* Ba2Fe6O11 [Pnnm]: r2SCAN+U shifted to the HSE06 gap static refractive index n(0) 2.04, high-frequency dielectric constant ε∞ 4.14, refractive index at a wavelength of 589 nm 2.11, optical birefringence (λ → ∞) 0.014, optical birefringence at 589 nm 0.021, Abbe number 17
* Br4Cl2HfTl2 [C2/m, monoclinic]: r2SCAN+rVV10 shifted to the HSE06 gap static refractive index n(0) 2.08, high-frequency dielectric constant ε∞ 4.34, refractive index at a wavelength of 589 nm 2.16, optical birefringence (λ → ∞) 0.039, optical birefringence at 589 nm 0.046, Abbe number 21
* Cl6MnSr [C2/c, monoclinic]: r2SCAN+U+rVV10 shifted to the HSE06 gap static refractive index n(0) 2.15, high-frequency dielectric constant ε∞ 4.63, refractive index at a wavelength of 589 nm 2.70, optical birefringence (λ → ∞) 0.086, optical birefringence at 589 nm 0.588, optical absorption edge at 1 μm⁻¹ (direct transitions only) 1.98 eV
* Rb3H2I3 [P-1]: r2SCAN+rVV10 shifted to the HSE06 gap static refractive index n(0) 1.74, high-frequency dielectric constant ε∞ 3.04, refractive index at a wavelength of 589 nm 1.78, optical birefringence (λ → ∞) 0.032, optical birefringence at 589 nm 0.035, Abbe number 26
* Hg3VTe2F6 [C2/m]: r2SCAN+U shifted to the HSE06 gap static refractive index n(0) 2.17, high-frequency dielectric constant ε∞ 4.70, refractive index at a wavelength of 589 nm 2.26, optical birefringence (λ → ∞) 0.232, optical birefringence at 589 nm 0.263, Abbe number 18
* Na2LiTlCl4 [Cmcm]: r2SCAN shifted to the HSE06 gap + spin-orbit coupling static refractive index n(0) 1.76, high-frequency dielectric constant ε∞ 3.10, refractive index at a wavelength of 589 nm 1.80, optical birefringence (λ → ∞) 0.020, optical birefringence at 589 nm 0.021, Abbe number 29
* CaY2Te4 [Imma]: r2SCAN+rVV10 shifted to the HSE06 gap static refractive index n(0) 2.72, high-frequency dielectric constant ε∞ 7.40, refractive index at a wavelength of 589 nm 3.16, optical birefringence (λ → ∞) 0.072, optical birefringence at 589 nm 0.192, optical absorption edge at 1 μm⁻¹ (direct transitions only) 2.40 eV
* GdOF (gadolinium oxyfluoride) [P4/nmm, tetragonal]: r2SCAN shifted to the HSE06 gap static refractive index n(0) 1.79, high-frequency dielectric constant ε∞ 3.20, refractive index at a wavelength of 589 nm 1.81, optical birefringence (λ → ∞) 0.055, optical birefringence at 589 nm 0.059, Abbe number 62; vs experiment: GdOF (phase not stated): refractive index = 1.8 (at 589 nm)
* LaCuMg2Se4 [Cmcm]: r2SCAN shifted to the HSE06 gap static refractive index n(0) 2.67, high-frequency dielectric constant ε∞ 7.13, refractive index at a wavelength of 589 nm 2.93, optical birefringence (λ → ∞) 0.099, optical birefringence at 589 nm 0.144, optical absorption edge at 1 μm⁻¹ (direct transitions only) 2.37 eV
* MgMnTe2 [R3m, rhombohedral]: r2SCAN+rVV10 shifted to the HSE06 gap static refractive index n(0) 2.33, high-frequency dielectric constant ε∞ 5.43, refractive index at a wavelength of 589 nm 2.48, optical birefringence (λ → ∞) 0.028, optical birefringence at 589 nm 0.045, Abbe number 12
* Br2Cl4Cs2V [I4/mmm, tetragonal]: r2SCAN+U+rVV10 shifted to the HSE06 gap static refractive index n(0) 1.94, high-frequency dielectric constant ε∞ 3.77, refractive index at a wavelength of 589 nm 2.10, optical birefringence (λ → ∞) 0.057, optical birefringence at 589 nm 0.119, optical absorption edge at 1 μm⁻¹ (direct transitions only) 2.36 eV
* Cs2F4O2U [C2/m, monoclinic]: r2SCAN shifted to the HSE06 gap static refractive index n(0) 1.59, high-frequency dielectric constant ε∞ 2.54, refractive index at a wavelength of 589 nm 1.61, optical birefringence (λ → ∞) 0.140, optical birefringence at 589 nm 0.145, Abbe number 64
* Br6HgNp2 [P-31m, trigonal]: r2SCAN+rVV10 shifted to the HSE06 gap static refractive index n(0) 1.87, high-frequency dielectric constant ε∞ 3.50, refractive index at a wavelength of 589 nm 1.93, optical birefringence (λ → ∞) 0.041, optical birefringence at 589 nm 0.052, Abbe number 21
* F3SV [P21/c, monoclinic]: r2SCAN+U shifted to the HSE06 gap static refractive index n(0) 2.00, high-frequency dielectric constant ε∞ 4.02, refractive index at a wavelength of 589 nm 2.92, optical birefringence (λ → ∞) 0.209, optical birefringence at 589 nm 1.079, optical absorption edge at 1 μm⁻¹ (direct transitions only) 2.09 eV
* BaTiPdAs2 [I-4m2]: r2SCAN shifted to the HSE06 gap static refractive index n(0) 4.39, high-frequency dielectric constant ε∞ 19.3, refractive index at a wavelength of 589 nm 3.26, optical birefringence (λ → ∞) 0.219, optical birefringence at 589 nm 0.005, optical absorption edge at 1 μm⁻¹ (direct transitions only) 0.50 eV
* Sr2HfSnO6 [P21/c]: r2SCAN shifted to the HSE06 gap static refractive index n(0) 1.92, high-frequency dielectric constant ε∞ 3.70, refractive index at a wavelength of 589 nm 1.95, optical birefringence (λ → ∞) 0.009, optical birefringence at 589 nm 0.009, Abbe number 46
* Ca4LuO(BO3)3 (lutetium calcium oxyborate) [Cm, monoclinic]: r2SCAN shifted to the HSE06 gap static refractive index n(0) 1.72, high-frequency dielectric constant ε∞ 2.95, refractive index at a wavelength of 589 nm 1.74, optical birefringence (λ → ∞) 0.030, optical birefringence at 589 nm 0.031, Abbe number 60
* Li6WP4 [P63mc]: r2SCAN shifted to the HSE06 gap static refractive index n(0) 2.97, high-frequency dielectric constant ε∞ 8.83, refractive index at a wavelength of 589 nm 4.59, optical birefringence (λ → ∞) 0.207, optical birefringence at 589 nm 1.487, optical absorption edge at 1 μm⁻¹ (direct transitions only) 1.90 eV
* Bi2ILuO4 [P4/mmm, tetragonal]: r2SCAN shifted to the HSE06 gap static refractive index n(0) 2.42, high-frequency dielectric constant ε∞ 5.88, refractive index at a wavelength of 589 nm 2.56, optical birefringence (λ → ∞) 0.066, optical birefringence at 589 nm 0.080, optical absorption edge at 1 μm⁻¹ (direct transitions only) 2.78 eV
* C13H11FO4 [P-1]: r2SCAN+rVV10 shifted to the HSE06 gap static refractive index n(0) 1.76, high-frequency dielectric constant ε∞ 3.09, refractive index at a wavelength of 589 nm 1.83, optical birefringence (λ → ∞) 0.430, optical birefringence at 589 nm 0.539, Abbe number 13
* CeLi2NdSe4 [P2/m, monoclinic]: r2SCAN+rVV10 shifted to the HSE06 gap static refractive index n(0) 2.34, high-frequency dielectric constant ε∞ 5.46, refractive index at a wavelength of 589 nm 2.45, optical birefringence (λ → ∞) 0.090, optical birefringence at 589 nm 0.115, optical absorption edge at 1 μm⁻¹ (direct transitions only) 2.59 eV
* GaNaS3 [P21, monoclinic]: r2SCAN shifted to the HSE06 gap static refractive index n(0) 2.14, high-frequency dielectric constant ε∞ 4.59, refractive index at a wavelength of 589 nm 2.24, optical birefringence (λ → ∞) 0.194, optical birefringence at 589 nm 0.235, Abbe number 15
* AgAu2CsSe2 [C2/m, monoclinic]: r2SCAN+rVV10 shifted to the HSE06 gap static refractive index n(0) 2.47, high-frequency dielectric constant ε∞ 6.08, refractive index at a wavelength of 589 nm 2.69, optical birefringence (λ → ∞) 0.185, optical birefringence at 589 nm 0.271, optical absorption edge at 1 μm⁻¹ (direct transitions only) 2.55 eV
* NaSnP [P63mc]: r2SCAN+rVV10 shifted to the HSE06 gap static refractive index n(0) 3.07, high-frequency dielectric constant ε∞ 9.39, refractive index at a wavelength of 589 nm 3.75, optical birefringence (λ → ∞) 0.345, optical birefringence at 589 nm 0.392, optical absorption edge at 1 μm⁻¹ (direct transitions only) 1.93 eV